Rb<sub>2</sub>CoO<sub>3</sub> in Cmcm | r2SCAN+U | crystal density 3.87 g/cc
NaInO<sub>2</sub> in R-3m | DFT (PBE) | crystal density 5.46 g/cc | formation energy with respect to competing phases -144 meV/atom | cohesive energy 4.03 eV/atom
Cs<sub>2</sub>RbInO<sub>3</sub> in C2/m | r2SCAN+rVV10 | crystal density 5.19 g/cc | formation energy with respect to competing phases 2 meV/atom | cohesive energy 3.53 eV/atom
Tl3Ag5Se4 in Pm | DFT (PBE) | crystal density 7.86 g/cc | formation energy with respect to competing phases 28 meV/atom | cohesive energy 2.61 eV/atom
Li<sub>11</sub>Co<sub>2</sub>N<sub>7</sub> in P1 | r2SCAN meta-GGA | crystal density 2.58 g/cc | cohesive energy 3.40 eV/atom
Ta<sub>2</sub>As in P6<sub>3</sub>/mmc | r2SCAN+rVV10 | crystal density 13.80 g/cc | cohesive energy 6.76 eV/atom | total DOS at the Fermi energy 1.00 per eV per atom
Cs<sub>3</sub>MnS<sub>4</sub> in C2/c | r2SCAN+rVV10 | crystal density 3.58 g/cc | cohesive energy 3.36 eV/atom | total DOS at the Fermi energy 0.357 per eV per atom
Mn<sub>3</sub>FeIr<sub>6</sub> in Pmma | r2SCAN meta-GGA | crystal density 16.66 g/cc | formation energy with respect to competing phases 64 meV/atom | cohesive energy 5.98 eV/atom | total DOS at the Fermi energy 0.82 per eV per atom
Li<sub>2</sub>CoO<sub>3</sub> in C2/m | r2SCAN+U | crystal density 4.20 g/cc | formation energy with respect to competing phases -11 meV/atom
EuAlSi in P-6m2 | r2SCAN meta-GGA | crystal density 5.02 g/cc | formation energy with respect to competing phases -38 meV/atom | cohesive energy 4.04 eV/atom | total DOS at the Fermi energy 0.52 per eV per atom
B<sub>3</sub>O<sub>4</sub>F in Ama2 | r2SCAN meta-GGA | crystal density 3.20 g/cc | formation energy with respect to competing phases 54 meV/atom | cohesive energy 6.42 eV/atom
chromium vanadium molybdenum oxide CrVMo2O6 in R3 | r2SCAN+U | crystal density 5.92 g/cc